First-principles data

Formula  Space group  Case  Functional  Strain energy [meV/atom]  Average in-plane stress (σ_xx + σ_yy)/2 (tensile > 0) [GPa]
NiAs-type MgTe  P63/mmc  +3% biaxial strain in the (11-20) plane, other dimensions held  MACE-MPA-0 (machine-learned potential)  15.63  2.883